{"formula": "CsW2Se6", "sg": "Fd-3m", "xc": "DFT (PBE)", "formation energy [eV/atom]": -0.2}
{"formula": "ordered SrTi0.5Zr0.5O3", "sg": "P4/mmm", "xc": "PW91", "formation energy [eV/atom]": -3.3}
{"formula": "Ni3PdGe2Si2", "sg": "Pm", "xc": "DFT (r2SCAN)", "formation energy [eV/atom]": -0.4}
{"formula": "RuHfB", "sg": "P-62m", "xc": "DFT (PBEsol)", "formation energy [eV/atom]": -0.8}
{"formula": "AuAgSb", "sg": "P4/nmm", "xc": "DFT-LDA", "remark": "doubtful: it includes the strain energy of another functional's geometry", "formation energy [eV/atom]": 0.0}
{"formula": "Ru2FeNiSi8", "sg": "R3m", "xc": "SevenNet-l3i5 (machine-learned potential)", "formation energy [eV/atom]": -0.4}
{"formula": "RuTiO3", "sg": "R3c", "xc": "DFT (r2SCAN)", "formation energy [eV/atom]": -2.3}
{"formula": "β-lead monoxide", "sg": "Pbcm", "case": "started as Pca21", "xc": "rev-vdW-DF2", "formation energy [eV/atom]": -1.2, "measured": "formation enthalpy -217.3 kJ/mol (massicot, 298 K)"}
{"formula": "GaAl2N3", "sg": "P3m1", "case": "P3m1 order with 33% unlike pairs", "xc": "PET-OMat-S (machine-learned potential)", "formation energy [eV/atom]": -1.1}
{"formula": "Ca2BiTaO6", "sg": "P4/mmm", "xc": "DFT (PBEsol)", "formation energy [eV/atom]": -2.2}
{"formula": "AlCuRu", "sg": "F-43m", "xc": "DFT (PBE)", "formation energy [eV/atom]": 0.2}
{"formula": "SnPbI4", "sg": "C2/m", "xc": "DFT-LDA", "remark": "doubtful: it includes the strain energy of another functional's geometry", "formation energy [eV/atom]": -0.9}
{"formula": "AuAgSr2Sb2", "sg": "P-6m2", "xc": "DFT (PBEsol)", "remark": "doubtful: it includes the strain energy of another functional's geometry", "formation energy [eV/atom]": -0.8}
{"formula": "ordered Sc0.625Al0.375N", "sg": "P2/m", "xc": "MACE-MPA-0 (machine-learned potential)", "formation energy [eV/atom]": -1.6}
{"formula": "Sc6TeSe5", "sg": "P3m1", "xc": "PET-OMat-S (machine-learned potential)", "remark": "doubtful: it includes the strain energy of another functional's geometry", "formation energy [eV/atom]": -1.4}
{"formula": "Ta2HfC3", "sg": "P2_1/m", "xc": "DFT (PBEsol)", "formation energy [eV/atom]": -0.8}
{"formula": "CoFeLa4O8", "sg": "Cmmm", "xc": "PBE+U", "formation energy [eV/atom]": -3.0}
{"formula": "Ge15C", "sg": "Amm2", "xc": "DFT (PBE)", "formation energy [eV/atom]": 0.1}
{"formula": "GaHgHf", "sg": "P-6m2", "xc": "DFT (PBE)", "formation energy [eV/atom]": -0.1}
{"formula": "ordered Sn0.5Si0.5O2", "sg": "P6_3mc", "xc": "DFT (PBEsol)", "remark": "doubtful", "formation energy [eV/atom]": -2.0}
{"formula": "HfWSe4", "sg": "Pmn2_1", "xc": "rev-vdW-DF2", "formation energy [eV/atom]": -0.8}
{"formula": "ordered Hf0.25Ti0.75O2", "sg": "Immm", "xc": "DFT (PBEsol)", "remark": "doubtful: it includes the strain energy of another functional's geometry", "formation energy [eV/atom]": -3.2}
{"formula": "ordered Mg0.5Cd0.25Zn0.25S", "sg": "Cm", "xc": "DFT (PBEsol)", "remark": "doubtful: it includes the strain energy of another functional's geometry", "formation energy [eV/atom]": -1.0}
{"formula": "HfLi4CO6", "sg": "C2", "xc": "DFT (PBEsol)", "formation energy [eV/atom]": -2.2}